DFT results

* hexagonal lanthanum oxide (P-3m1), Si–Ge defect pair (Si_La–Ge_La), charge -1, spin 1/2, about C1 symmetry, nucleus: La with 7 O at 2.36 to 2.80 Å, 3.41 Å from the atom with the most spin: PBEsol on HSE06 geometries (remark: this charge is never the stable one; the isotropic part lacks core polarization) ¹³⁹La Fermi contact hyperfine coupling -5.21 MHz, axial component T of the ¹³⁹La A-tensor (A∥ = a_iso + 2T) 3.32 MHz